{"compound": "ordered CdTe0.5Se0.5", "space_group": "R3m", "method": "HSE06+D3", "total magnetic moment per atom [Bohr magnetons per atom]": 0.00}
{"compound": "double perovskite OsPr2LiO6", "method": "r2SCAN meta-GGA", "remark": "4f moments left out", "total magnetic moment per atom [Bohr magnetons per atom]": 0.00}